Simulation summary

| compound | space group | functional | compression modulus [GPa] |
|---|---|---|---|
| Hf2Zr2Ta2O13 | C2/m | DFT (r2SCAN) | 193 |
| Sr$_{2}$TmTaO$_{6}$ | P2$_{1}$/c | DFT (r2SCAN) | 156 |